Computed values

Sr2MgSbO6 (space group R-3); r²SCAN; resistivity times mean free path along worst axis: 36.1 ×10⁻¹⁶ Ω m²; spin polarisation of current: -100 %
Ir2PtZn4 (space group Cmmm); r²SCAN; resistivity times mean free path along worst axis: 21.7 ×10⁻¹⁶ Ω m²
Nb2NiP (space group P2_1/m); r²SCAN; resistivity times mean free path along worst axis: 23.2 ×10⁻¹⁶ Ω m²
LaAuAsO (space group P4/nmm); r²SCAN; resistivity times mean free path along worst axis: 43.0 ×10⁻¹⁶ Ω m²
MnTa3S8 (space group P6_3mc); r²SCAN; resistivity times mean free path along worst axis: 223 ×10⁻¹⁶ Ω m²; spin polarisation of current: -52 %
HfNb2Se6 (space group C2/m); r²SCAN+rVV10; resistivity times mean free path along worst axis: 266 ×10⁻¹⁶ Ω m²
Y2Pt3AlSi4 (space group P-4m2); r²SCAN; resistivity times mean free path along worst axis: 34.2 ×10⁻¹⁶ Ω m²
Pd12In3Sn (space group P4/mmm); r²SCAN; resistivity times mean free path along worst axis: 13.7 ×10⁻¹⁶ Ω m²
CrV2Te6 (space group C2/m); r²SCAN+rVV10; resistivity times mean free path along worst axis: 63.7 ×10⁻¹⁶ Ω m²; spin polarisation of current: -41 %
ScRh4B4 (space group P42/nmc); r²SCAN; resistivity times mean free path along worst axis: 15.6 ×10⁻¹⁶ Ω m²
WNi12In3 (space group P4/mmm); r²SCAN; resistivity times mean free path along worst axis: 75.3 ×10⁻¹⁶ Ω m²; spin polarisation of current: 21 %
La6ZnSi2 (space group Immm); r²SCAN; resistivity times mean free path along worst axis: 70.1 ×10⁻¹⁶ Ω m²
La2PtAu (space group Pmc2_1); r²SCAN; resistivity times mean free path along worst axis: 23.8 ×10⁻¹⁶ Ω m²
Pd12PtCu3 (space group P4/mmm); r²SCAN; resistivity times mean free path along worst axis: 11.3 ×10⁻¹⁶ Ω m²; spin polarisation of current: 25 %
Sc2Ta4Al3C3 (space group C2/c); r²SCAN; resistivity times mean free path along worst axis: 27.2 ×10⁻¹⁶ Ω m²
LaRhPdSbAs (space group P4/nmm); r²SCAN; resistivity times mean free path along worst axis: 22.5 ×10⁻¹⁶ Ω m²
La4PSeS2 (space group P2/m); r²SCAN+rVV10; resistivity times mean free path along worst axis: 23.1 ×10⁻¹⁶ Ω m²
EuCoOS (space group P6_3mc); r²SCAN; resistivity times mean free path along worst axis: 162 ×10⁻¹⁶ Ω m²; spin polarisation of current: 100 %
LiPaZrSe4 (space group Imma); r²SCAN+rVV10; resistivity times mean free path along worst axis: 144 ×10⁻¹⁶ Ω m²; spin polarisation of current: 75 %
CaLa4Y3S8 (space group R-3m); r²SCAN; resistivity times mean free path along worst axis: 16.5 ×10⁻¹⁶ Ω m²
Rb2K(CO3)2 (space group C2/m); r²SCAN; resistivity times mean free path along worst axis: 552 ×10⁻¹⁶ Ω m²; spin polarisation of current: -100 %
HfTa2N4 (space group Cmcm); r²SCAN; resistivity times mean free path along worst axis: 23.4 ×10⁻¹⁶ Ω m²
BaPdAgGe2 (space group I-4m2); r²SCAN; resistivity times mean free path along worst axis: 16.4 ×10⁻¹⁶ Ω m²
CrRhTiO6 (space group P4_2nm); r²SCAN+U; resistivity times mean free path along worst axis: 171 ×10⁻¹⁶ Ω m²; spin polarisation of current: 100 %